* SrBa₂O₃ [Immm], +3% uniaxial strain along [010]: r²SCAN calculated smallest direct gap 2.824 eV
* ordered Ga₀.₅Al₀.₅As [Pmm2], on the lattice of GaAlP2: DD-PBE0 calculated smallest direct gap 1.657 eV
* SrBa₂TeO₆ [R3̄]: LDA calculated smallest direct gap 3.922 eV
* HgAgLiSiSe₃Te [P1]: GW (G₀W₀@HSE06) calculated smallest direct gap 1.809 eV